Ca3ZnAl3Ga2 in P-62m; HSE (remark: doubtful: it includes the strain energy of another functional's geometry); formation enthalpy: -0.4 eV atom⁻¹
SrCaMgP2 in Cmc2_1; GGA-PBEsol (remark: doubtful); mean electronic dielectric constant ε∞: 8.322; κl,avg (300 K): 3.058 W m⁻¹ K⁻¹; average lattice thermal conductivity of the isotopically pure crystal at 300 K: 3.083 W m⁻¹ K⁻¹; directionally averaged long-wavelength refractive index: 2.885
SnSe2 in P6_3/mmc; LDA (remark: doubtful); extinction coefficient at 589 nm: 1.879
Nb2TaMo3 in P4mm; GGA-PBEsol; mean atomic volume: 16 Å3/atom